Simulation summary

Compound & Symmetry & Case & Functional & Remark & Lowest principal value of the elastic dipole (positive if it expands the crystal) (charge +1, Fermi level at the valence band top) [eV] & Middle principal value of the elastic dipole (positive if it expands the crystal) (charge +1, Fermi level at the valence band top) [eV] & Highest principal value of the elastic dipole (positive if it expands the crystal) (charge +1, Fermi level at the valence band top) [eV] \\
\hline
4H-SiC & P63mc & Ga on Si's site next to O on C's site, in its lowest form at each charge & hybrid DFT (HSE06) & not checked against measurements & 1.3 & 4.5 & 4.5 \\